First-principles data

With r2SCAN+rVV10, we obtain for PaPo2 in P4/nmm, tetragonal (remark: the magnetic order is undecided) a net magnetic moment of 0.57 μB per atom.
Calculations on La2Lu3Pb3 in P63/mcm with r2SCAN meta-GGA yield a net magnetic moment of 0.00 μB per atom.